Simulation summary

With vdW-DF3-opt1, we obtain for Ga2AgHf in P4/mmm (using the NbAgGa2 cell parameters) (remark: doubtful) an average electron speed at the Fermi level of 7.044 10⁵ m/s.
Calculations on Au3Ru in Pm-3m with r2SCAN+rVV10 yield an average electron speed at the Fermi level of 2.589 10⁵ m/s, a Drude ħω_p (rms average over x, y and z) of 4.310 eV and a bulk resistivity × MFP, directional mean of 9.064 10⁻¹⁶ Ω m².
Calculations on AgHfGe in P-6m2 with rSCAN (remark: doubtful) yield an average electron speed at the Fermi level of 3.045 10⁵ m/s.
Calculations on BaCa in Fd-3m (on the lattice of BaSr) with DFT-PBEsol (remark: doubtful) yield an average electron speed at the Fermi level of 1.891 10⁵ m/s.
With DFT-PBEsol, we obtain for SnCuSb2 in Cmmm (remark: doubtful) an average electron speed at the Fermi level of 9.098 10⁵ m/s.
Calculations on L12 Pt3Cr in Pm-3m (biaxially strained by -1.5% in the (001) plane) with LAK (remark: doubtful) yield an average electron speed at the Fermi level of 3.005 10⁵ m/s.
Calculations on AgPtCd2 in P4/mmm with LDA+SOC (remark: doubtful) yield an average electron speed at the Fermi level of 8.304 10⁵ m/s.
Calculations on Cu3Au-type TiPt3 with LAK yield an average electron speed at the Fermi level of 2.643 10⁵ m/s.